Simulation summary

- (1̄11) face of monoclinic-phase HfO₂ hydroxylated to 2.3 terminal and 2.3 bridging OH nm⁻² with 2.3 coadsorbed H₂O nm⁻², surface O atom (bonded to H and Hf, and to Mg of the adsorbate; level with the adsorbate-free surface's top heavy atom) beside the adsorbed product of the step O-H* + MgCp2 → O-Mg(C5H5)* + CpH, adsorbed at an areal density of 0.76/nm²: r²SCAN+rVV10 (remark: the product may have lower forms) oxygen–hydrogen bond length 0.96 angstrom, oxygen–hafnium bond length 2.11 angstrom, O–Mg(ads) bond length 1.94 angstrom